First-principles data

## tetragonal AgCuZnSiTe4 (space group I-4, no. 82)
r2SCAN results
heat of formation: -0.24 eV/atom

## GeNb16V15O80 (space group Cm)
r2SCAN results
heat of formation: -2.67 eV/atom

## Gd2GaSn (space group Amm2)
r2SCAN results
heat of formation: -0.79 eV/atom

## MgZn2-type ZrRu2, without spin polarization
r2SCAN results
heat of formation: -0.40 eV/atom

## Ti3Pt4Sb4 (space group I-42m)
r2SCAN results
heat of formation: -0.88 eV/atom

## monoclinic Ca5MgO6 (space group C2/m, no. 12)
r²SCAN+rVV10 results
heat of formation: -3.18 eV/atom

## Ti7Ta8WC16 (space group P-1)
r2SCAN results
heat of formation: -0.82 eV/atom

## monoclinic Ti8W2Os (space group C2/m, no. 12), without spin polarization
r2SCAN results
heat of formation: -0.14 eV/atom